DFT results

ZrO2 glass, one Ne atom, at the bottleneck of one simulation cell, within a ring of 4 Zr and 4 O, centered 1.56 Å from the nearest atom of the unperturbed glass, shortest contact Ne···O 2.07 Å
functional: r2SCAN+rVV10
remark: not checked against measurements; a learned potential made the glass
ETS − E_gas for permeation (TS: highest point of the easiest path through the glass, gas: free-gas reference state): 2.54 eV
percolation barrier for diffusion through the glass, measured from the deepest site: 2.32 eV
ΔZPE (permeation barrier): 0.05 eV

amorphous Si44O66 (SiOₓ, x = 1.5), one H2O molecule, at the bottleneck of one simulation cell, within a ring of 10 Si and 9 O, centered 2.52 Å from the nearest atom of the unperturbed glass, shortest contact H···O 1.76 Å
functional: r2SCAN+rVV10
remark: not checked against measurements; the glass is a bond-switching model
ETS − E_gas for permeation (TS: highest point of the easiest path through the glass, gas: free-gas reference state): -0.21 eV
percolation barrier for diffusion through the glass, measured from the deepest site: 0.44 eV
ΔZPE (permeation barrier): 0.09 eV